Simulation summary

DFT-PBEsol predicts that triclinic MoFe₃B₄ (P1̄, No. 2) has a density of states within about 0.4 eV of the Fermi level of 0.756 states/eV per atom, a spin polarisation near the Fermi level of -27.83 %, a largest spin moment on one atom of 1.688 μB and an energy relative to the Pm order of 41.14 meV/atom.
hybrid DFT (HSE06) predicts that monoclinic Mg₃SnGe₅P₆ (Cm, No. 8) has a density of states within about 0.4 eV of the Fermi level of 0.194 states/eV per atom.